Calculated properties

Calculations on PtLa₄AsS₂ (P2/m, No. 10) with r2SCAN+rVV10 yield a number of electrons in occupied 5d states per La atom of 2.0, a centre of gravity of the occupied La 5d states with respect to the Fermi energy of -2.85 eV, a number of electrons in occupied 4f states per La atom of 0.2, a centre of gravity of the occupied La 4f states with respect to the Fermi energy of -2.62 eV, a number of electrons in occupied 5d states per Pt atom of 8.9 and a centre of gravity of the occupied Pt 5d states with respect to the Fermi energy of -3.52 eV.
Calculations on ScCuCl₄ (C2/c, No. 15) with r2SCAN+rVV10 yield a number of electrons in occupied 3d states per Cu atom of 9.8, an occupied Cu 3d band centre relative to the VBM of -0.57 eV, a number of electrons in occupied 3d states per Sc atom of 1.5, a number of electrons in occupied 3p states per Cl atom of 5.5 and an occupied Cl 3p band centre relative to the VBM of -3.80 eV.
With r²SCAN, we obtain for Al₄V₈C₃N (P3̄m1, No. 164) a number of electrons in occupied 2p states per N atom of 4.1 and a centre of gravity of the occupied N 2p states with respect to the Fermi energy of -6.62 eV.
Calculations on TiUK₂N₄ (P2/m, No. 10) with r²SCAN yield a number of electrons in occupied 3d states per Ti atom of 2.2, an occupied Ti 3d band centre relative to the VBM of -2.81 eV, a number of electrons in occupied 2p states per N atom of 4.0 and an occupied N 2p band centre relative to the VBM of -2.48 eV.
With r²SCAN, we obtain for CuFe₅Hf₆ (Immm, No. 71) a number of electrons in occupied 5d states per Hf atom of 3.2, a centre of gravity of the occupied Hf 5d states with respect to the Fermi energy of -2.35 eV, a number of electrons in occupied 3d states per Fe atom of 6.9, a centre of gravity of the occupied Fe 3d states with respect to the Fermi energy of -1.62 eV, a number of electrons in occupied 3d states per Cu atom of 9.6 and a centre of gravity of the occupied Cu 3d states with respect to the Fermi energy of -3.67 eV.
With r²SCAN, we obtain for Ti2WZn (Fm-3m) a number of electrons in occupied 3d states per Ti atom of 2.9, a centre of gravity of the occupied Ti 3d states with respect to the Fermi energy of -1.57 eV, a number of electrons in occupied 5d states per W atom of 5.5, a centre of gravity of the occupied W 5d states with respect to the Fermi energy of -1.57 eV, a number of electrons in occupied 3d states per Zn atom of 9.9 and a centre of gravity of the occupied Zn 3d states with respect to the Fermi energy of -7.11 eV.
With r²SCAN, we obtain for Rh₃MgGe₇ (R3̄c, No. 167) a number of electrons in occupied 4d states per Rh atom of 8.4, a centre of gravity of the occupied Rh 4d states with respect to the Fermi energy of -3.06 eV, a number of electrons in occupied 4s states per Ge atom of 1.5, a centre of gravity of the occupied Ge 4s states with respect to the Fermi energy of -8.46 eV, a number of electrons in occupied 4p states per Ge atom of 2.6 and a centre of gravity of the occupied Ge 4p states with respect to the Fermi energy of -4.01 eV.
Calculations on MnTl₂Cl₄ (P2₁/m, No. 11) with r2SCAN+U+rVV10 yield a number of electrons in occupied 6s states per Tl atom of 2.0, an occupied Tl 6s band centre relative to the VBM of -3.16 eV, a number of electrons in occupied 6p states per Tl atom of 0.7, a number of electrons in occupied 3d states per Mn atom of 5.2, an occupied Mn 3d band centre relative to the VBM of -2.48 eV and a number of electrons in occupied 3p states per Cl atom of 5.5.
With r2SCAN+rVV10, we obtain for RhLaTe (F4̄3m, No. 216) a number of electrons in occupied 5d states per La atom of 2.3, an occupied La 5d band centre relative to the VBM of -2.42 eV, a number of electrons in occupied 4f states per La atom of 0.2, an occupied La 4f band centre relative to the VBM of -2.01 eV, a number of electrons in occupied 4d states per Rh atom of 8.5 and an occupied Rh 4d band centre relative to the VBM of -1.78 eV.
Calculations on BaLaGa (P4/nmm) with r2SCAN+rVV10 yield a number of electrons in occupied 4s states per Ga atom of 1.4, a centre of gravity of the occupied Ga 4s states with respect to the Fermi energy of -5.74 eV, a number of electrons in occupied 4p states per Ga atom of 2.4 and a centre of gravity of the occupied Ga 4p states with respect to the Fermi energy of -1.25 eV.
With r²SCAN, we obtain for Y6Ni2S (P21/c) a number of electrons in occupied 4d states per Y atom of 2.1, a centre of gravity of the occupied Y 4d states with respect to the Fermi energy of -1.46 eV, a number of electrons in occupied 3d states per Ni atom of 8.9, a centre of gravity of the occupied Ni 3d states with respect to the Fermi energy of -1.86 eV, a number of electrons in occupied 3p states per S atom of 4.6 and a centre of gravity of the occupied S 3p states with respect to the Fermi energy of -5.07 eV.
With r²SCAN, we obtain for ZnNi₄Y₂As₃ (P4̄m2, No. 115) a number of electrons in occupied 4s states per As atom of 1.6, a centre of gravity of the occupied As 4s states with respect to the Fermi energy of -12.28 eV, a number of electrons in occupied 4p states per As atom of 3.9 and a centre of gravity of the occupied As 4p states with respect to the Fermi energy of -4.49 eV.
Calculations on BiLi₂KCl₆ (R3̄, No. 148) with r2SCAN+rVV10 yield a number of electrons in occupied 3p states per K atom of 6.0, an occupied K 3p band centre relative to the VBM of -11.66 eV, a number of electrons in occupied 6s states per Bi atom of 2.0, an occupied Bi 6s band centre relative to the VBM of -8.61 eV, a number of electrons in occupied 6p states per Bi atom of 1.8 and a number of electrons in occupied 3p states per Cl atom of 5.6.
Calculations on Fe₈CrNb₃ (R3m, No. 160) with r²SCAN yield a number of electrons in occupied 4d states per Nb atom of 4.3, a centre of gravity of the occupied Nb 4d states with respect to the Fermi energy of -2.48 eV, a number of electrons in occupied 3d states per Cr atom of 5.1, a centre of gravity of the occupied Cr 3d states with respect to the Fermi energy of -1.39 eV, a number of electrons in occupied 3d states per Fe atom of 6.7 and a centre of gravity of the occupied Fe 3d states with respect to the Fermi energy of -2.56 eV.
Calculations on CaRh2GeSi (P4/nmm) with r²SCAN yield a number of electrons in occupied 4d states per Rh atom of 8.5, a centre of gravity of the occupied Rh 4d states with respect to the Fermi energy of -3.14 eV, a number of electrons in occupied 4s states per Ge atom of 1.4, a centre of gravity of the occupied Ge 4s states with respect to the Fermi energy of -9.23 eV, a number of electrons in occupied 4p states per Ge atom of 2.9 and a centre of gravity of the occupied Ge 4p states with respect to the Fermi energy of -3.69 eV.
With r2SCAN+rVV10, we obtain for BiSr₄SbN (Cmcm, No. 63) a number of electrons in occupied 5p states per Sb atom of 4.8, a centre of gravity of the occupied Sb 5p states with respect to the Fermi energy of -0.83 eV, a number of electrons in occupied 2p states per N atom of 4.7 and a centre of gravity of the occupied N 2p states with respect to the Fermi energy of -1.00 eV.